Task: estimate the PBEsol result for K3Ta2NbO9 (No. 123) (+2.25% shear, axes [100] and [001]) (remark: without LO-TO splitting).
Answer: highest optical phonon frequency at Γ 827 1/cm

Q: What does PBEsol give for GaBGeO (P3m1) (at 10 GPa)?
A: The density of states within about 0.2 eV of the Fermi energy is 0.182 states/eV per atom.

Q: What does PBE give for Ba2AlTaO6 (Fm-3m)?
A: The directionally averaged hole effective mass (harmonic mean) is 1.145 m0.

Q: What does PBE give for Ti2N2O (No. 36)?
A: The calculated min. direct gap is 2.131 eV.

Q: What does vdW-DF-cx give for ordered Hf0.5Ti0.5N (No. 123) ((001) in-plane biaxial strain of +3%)?
A: The lowest zone-centre optic mode frequency (negative when imaginary) is 194.7 1/cm.

Q: What does PBE give for Hf2Zn (No. 139)?
A: The volume is 19.9 Å³ per atom.

Task: estimate the SevenNet-0+D3(BJ) (machine-learned potential) result for ordered AlP0.5Sb0.5 (No. 115) (ordered Pm structure with 67% unlike-atom pairs).
Answer: energy relative to the ordered R3m structure -11.08 meV per atom

Task: estimate the PBE result for ScTi3N4 (Pm-3m) (on the lattice of ScIn3N4).
Answer: K0 75 GPa